[r2SCAN] O vacancy with 2 of its neighboring O swapped for 2 N, near the a-HfO2/a-In2O3 interface, 1.3 Å from interface 1 on the amorphous In2O3 side (remark: one site in one model; one charge is only metastable; the glass itself may hold the carrier; the same calculation in HSE06 missed its lab check): thermodynamic transition level ε(+2/+1) relative to the valence band maximum of amorphous In2O3 = 1.97 eV, thermodynamic transition level ε(+2/0) relative to the valence band maximum of amorphous In2O3 = 1.48 eV